Calculated properties

compound  symmetry  functional  mean bond length at the I site for 4-fold coordination [Å]  mean bond length at the Br site for 4-fold coordination [Å]
Cs2Ag4Cl4IBr  Pm, no. 6  PBEsol  2.854  2.773